Simulation summary

crystal	space group	system	functional	density of states within about 0.4 eV of the Fermi energy [states/eV per atom]
Cr	Im-3m, #229	substitutional Sb atom, on 1 of 32 sublattice sites	r2SCAN+rVV10	0.643